Simulation summary

r²SCAN gives a Ga atom (bonded to 4 O at 1.79 to 1.95 Å) in glassy InGaZnO₄ (defect-free, quenched sample 1) (remark: such values missed their lab check; a learned potential made the glass) a ⁷¹Ga QCC (C_Q) of 22.1 MHz and a quadrupolar asymmetry of 0.87.